Computed values

[GGA-PBEsol] SrCaTi2SnO8 (Cm) (remark: doubtful: the cell and its end members may not have kept one structure): enthalpy of mixing ΔH_mix from the C2/m end members Ca2Ti2SnO8 and Sr2Ti2SnO8 = 5.415 meV per atom